Calculated properties

initially bare AlN(10-10), after adsorbing 13.0 H per nm² (0.93 nm² cell) was studied in r²SCAN+rVV10, where its Bader charge state (average net charge) of newly added H attached to 1 Al equals -0.77 e and its mean H-Al bond length for added H bonded to 1 Al equals 1.592 Å.
hydroxylated monoclinic HfO2(001), with 7.6 bridging OH per nm², after replacing 0.9 OH per nm² by F (1.05 nm² cell) was studied in r²SCAN+rVV10, where its Bader charge state (average net charge) of newly added F attached to 2 Hf equals -0.77 e and its mean F-Hf bond length for added F bonded to 2 Hf equals 2.134 Å.
Within r²SCAN+rVV10, a rearranged form of amorphous Si3N4 with F and NH, after replacing 1.7 N per nm² by 3 F each (1.16 nm² cell) (remark: a rebuilt layer, which a real surface needn't reach; one patch of a glass that a learned potential made) is found to have a Bader charge state (average net charge) of newly added F attached to 1 Si of -0.86 e and a mean F-Si bond length for added F bonded to 1 Si of 1.576 Å.
Within r²SCAN+rVV10, a rearranged, otherwise clean β-Ga₂O₃(010) slab with HF adsorbed at an areal density of 5.1 nm⁻² (in-plane supercell area: 1.37 nm2) (remark: a rebuilt layer, which a real surface needn't reach) is found to have a Bader charge state (average net charge) of newly added H attached to 1 O of 0.64 e and a mean H-O bond length for added H bonded to 1 O of 0.981 Å.
initially bare α-quartz SiO2(0001), closed by siloxane bridges, after adsorbing 7.0 HBr per nm² (1.44 nm² cell) was studied in r²SCAN+rVV10 (remark: a rebuilt layer, which a real surface needn't reach), where its Bader charge state (average net charge) of newly added H attached to 1 O equals 0.62 e and its mean H-O bond length for added H bonded to 1 O equals 0.984 Å.
Within r²SCAN+rVV10, the initially clean (10-10) facet of wurtzite-phase ZnO with HBr adsorbed to an areal density of 0.7 × 10¹⁴ cm⁻² (in-plane supercell area: 1.34 nm2) is found to have a Bader charge state (average net charge) of newly added H attached to 1 O of 0.59 e and a mean H-O bond length for added H bonded to 1 O of 0.966 Å.
initially unpassivated, dimerized silicon (100) in the buckled p(2×2) structure, after taking up 0.8 HCl per nm² by adsorption (in-plane supercell area: 1.18 nm2) was studied in r²SCAN+rVV10, where its Bader charge state (average net charge) of newly added H attached to 1 Si equals -0.66 e and its mean H-Si bond length for added H bonded to 1 Si equals 1.490 Å.
Within r²SCAN+rVV10, initially bare rutile TiO2(110), after adsorbing 1.7 HCl per nm² (1.15 nm² cell) (remark: sensitive to the slab's thickness) is found to have a Bader charge state (average net charge) of newly added Cl attached to 1 Ti of -0.58 e and a mean Cl-Ti bond length for added Cl bonded to 1 Ti of 2.271 Å.
initially bare W(110), after adsorbing 1.2 O per nm² (0.85 nm² cell) was studied in r²SCAN+rVV10, where its Bader charge state (average net charge) of newly added O attached to 3 W equals -1.17 e and its mean O-W bond length for added O bonded to 3 W equals 2.050 Å.
a reconstruction of the F-bearing fluorinated (-111) facet of m-ZrO₂, with 2.3 O removed per nm² and 2 F put in place of each (in-plane supercell area: 1.33 nm2) was studied in r²SCAN+rVV10 (remark: a rebuilt layer, which a real surface needn't reach), where its Bader charge state (average net charge) of newly added F attached to 2 Zr equals -0.74 e and its mean F-Zr bond length for added F bonded to 2 Zr equals 2.121 Å.
Within r²SCAN+rVV10, HF-modified α-Al₂O₃(0001) (0.7 molecules/nm² adsorbed on the bare surface) (in-plane supercell area: 1.37 nm2) is found to have a Bader charge state (average net charge) of newly added H attached to 1 O of 0.62 e and a mean H-O bond length for added H bonded to 1 O of 0.970 Å.
Within r²SCAN+rVV10, Cl adsorbed on clean Al(110), coverage 17.8 nm⁻² (in-plane supercell area: 0.90 nm2) (remark: a rebuilt layer, which a real surface needn't reach) is found to have a Bader charge state (average net charge) of newly added Cl attached to 1 Al of -0.81 e and a mean Cl-Al bond length for added Cl bonded to 1 Al of 2.080 Å.
initially unpassivated RuAl(110) with fluorine adsorbed to an areal density of 12.0 atoms/nm² (in-plane supercell area: 1.00 nm2) was studied in r²SCAN+rVV10 (remark: a rebuilt layer, which a real surface needn't reach; r2SCAN+rVV10's magnetism here may be an artefact), where its Bader charge state (average net charge) of newly added F attached to 2 Al equals -0.93 e and its mean F-Al bond length for added F bonded to 2 Al equals 1.850 Å.
initially bare Ag(100), after adsorbing 6.0 Cl per nm² (1.33 nm² cell) was studied in r²SCAN+rVV10, where its Bader charge state (average net charge) of newly added Cl attached to 4 Ag equals -0.52 e and its mean Cl-Ag bond length for added Cl bonded to 4 Ag equals 2.687 Å.
Within r²SCAN+rVV10, initially bare diamond(100), with symmetric dimers (2×1), after adsorbing 1.0 O per nm² (1.01 nm² cell) (remark: r2SCAN+rVV10's magnetism here may be an artefact) is found to have a Bader charge state (average net charge) of newly added O attached to 2 C of -0.89 e and a mean O-C bond length for added O bonded to 2 C of 1.427 Å.
a MgO(100) slab with 11.4 HBr per nm² adsorbed on its originally bare surface (in-plane supercell area: 1.41 nm2) was studied in r²SCAN+rVV10 (remark: a rebuilt layer, which a real surface needn't reach), where its Bader charge state (average net charge) of newly added H attached to 1 O equals 0.60 e and its mean H-O bond length for added H bonded to 1 O equals 0.976 Å.